Q: What does ωB97X-D3(BJ) give for gaseous AsMe2(tBu)⁺ (doublet, cation of: (tert-butyl)dimethylarsine)?
A: The As partial atomic charge (Hirshfeld) is 0.50 e, the Hirshfeld charge q(CH3) of each methyl ligand is 0.12 e, the Hirshfeld charge q(tBu) is 0.25 e, the Hirshfeld spin density on As is 0.71, the Hirshfeld spin population on each methyl ligand is 0.08 and the tBu Hirshfeld spin population is 0.13.